Calculated properties

Compound  Space group  System  Functional  Remark  Result
hexagonal tantalum nitride  P-6m2  random vacancies on the N sublattice, 11.8 per 100 lattice sites, or 24% of the N sites  DFT-PBEsol  -  root-mean-square displacement of the atoms from their lattice sites 0.09 Å; largest principal strain against the perfect crystal at equal volume (in any cell, uncertain by up to 2 points) 1.1 %
Mo3Al  Pm-3n  randomly placed interstitial O atoms, 6.2 per 100 lattice sites  DFT-PBEsol  -  root-mean-square displacement of the atoms from their lattice sites 0.14 Å; largest principal strain against the perfect crystal at equal volume (in any cell, uncertain by up to 2 points) 0.9 %; mean number of Al neighbors of an interstitial 1; mean number of Mo neighbors of an interstitial 3.4
hexagonal ruthenium  P6_3/mmc  H atoms randomly occupying interstitial sites, 12.0 per 100 lattice sites  DFT-PBEsol  -  root-mean-square displacement of the atoms from their lattice sites 0.04 Å; largest principal strain against the perfect crystal at equal volume (in any cell, uncertain by up to 2 points) 0.1 %; mean number of Ru neighbors of an interstitial 6
TiSi2  Fddd  randomly placed interstitial O atoms, 11.9 per 100 lattice sites  DFT-PBEsol  the interstitials may not be on their most stable site; not fully relaxed  root-mean-square displacement of the atoms from their lattice sites 0.25 Å; largest principal strain against the perfect crystal at equal volume (in any cell, uncertain by up to 2 points) 0.7 %; mean number of Si neighbors of an interstitial 2.1; mean number of Ti neighbors of an interstitial 0.9